First-principles data

cubic ordered Ga0.75Al0.25N (P-43m), +1% biaxial strain in the (001) plane
functional: r²SCAN+D3(BJ)
ΔE vs. the undeformed cell: 1.598 meV per atom
mean biaxial stress (tension positive): 2.598 GPa

trigonal FeCoO2 (P3m1), -1.5% uniaxial strain along [0001]
functional: MACE-MPA-0 (machine-learned potential)
ΔE vs. the undeformed cell: 1.659 meV per atom
axial stress under uniaxial loading (tensile positive): -3.267 GPa

Sn2PtS2Se4, sheet, +3.2% biaxial strain in its plane
functional: GGA-PBE
ΔE vs. the undeformed cell: 20.93 meV per atom
average in-plane stress (tensile positive): 2.365 N/m

rhombohedral diantimony trisulfide (R-3m), -1% biaxial strain in the (0001) plane
functional: PBE+D3(BJ)
ΔE vs. the undeformed cell: 1.655 meV per atom
mean biaxial stress (tension positive): -1.123 GPa

tetragonal zirconium oxide sulfide, -1% biaxial strain in the (001) plane
functional: GGA-PBE
ΔE vs. the undeformed cell: 2.948 meV per atom
mean biaxial stress (tension positive): -3.264 GPa

cubic K2TlIn (F-43m), -0.8% uniaxial strain along [110]
functional: PET-MAD-S 1.6 (machine-learned potential)
ΔE vs. the undeformed cell: 0.125 meV per atom
axial stress under uniaxial loading (tensile positive): -0.165 GPa

Al2PAs (R3m), +2.4% biaxial strain in the (0001) plane
functional: LDA
ΔE vs. the undeformed cell: 13.08 meV per atom
mean biaxial stress (tension positive): 3.994 GPa

CoAgNi (P3m1), -2.25% uniaxial strain along [0001], other dimensions held
functional: EAM (force field)
ΔE vs. the undeformed cell: 5.027 meV per atom
axial stress under uniaxial loading (tensile positive): -5.473 GPa

monoclinic ordered Hf0.5Zr0.5O2 (Pc), -1% biaxial strain in the (001) plane
functional: GGA-PBE
ΔE vs. the undeformed cell: 3.043 meV per atom
mean biaxial stress (tension positive): -4.356 GPa

rhombohedral dimolybdenum nitride (R-3m), +1.12% shear strain between [0001] and [1-100]
functional: PET-OMAD-S (machine-learned potential)
ΔE vs. the undeformed cell: 0.888 meV per atom
shear component of the stress tensor: 2.194 GPa

monoclinic In3Ga3S2Se4 (Cm), -1.5% biaxial strain in the (001) plane
functional: SevenNet-0+D3(BJ) (machine-learned potential)
ΔE vs. the undeformed cell: 2.285 meV per atom
mean biaxial stress (tension positive): -0.971 GPa

Al5InAs3P3 (P1), +2.4% uniaxial strain along [100]
functional: SevenNet-0+D3(BJ) (machine-learned potential)
ΔE vs. the undeformed cell: 3.694 meV per atom
axial stress under uniaxial loading (tensile positive): 2.245 GPa

Ta2WC3 (C2/m), +1.2% uniaxial strain along [010]
functional: PET-OMAD-S (machine-learned potential)
ΔE vs. the undeformed cell: 1.673 meV per atom
axial stress under uniaxial loading (tensile positive): 4.125 GPa

trigonal Ga3Al3As5Sb (P3m1), +2% biaxial strain in the (0001) plane, other dimensions held
functional: GGA-PBEsol
ΔE vs. the undeformed cell: 9.387 meV per atom
mean biaxial stress (tension positive): 3.031 GPa

CdZn3SO3 (Pm), +0.75% biaxial strain in the (001) plane
functional: GGA-PBEsol
ΔE vs. the undeformed cell: 0.601 meV per atom
mean biaxial stress (tension positive): 0.848 GPa

MgZn4O5 (Imm2), +1.2% uniaxial strain along [010]
functional: GGA-PBEsol
ΔE vs. the undeformed cell: 0.540 meV per atom
axial stress under uniaxial loading (tensile positive): 1.296 GPa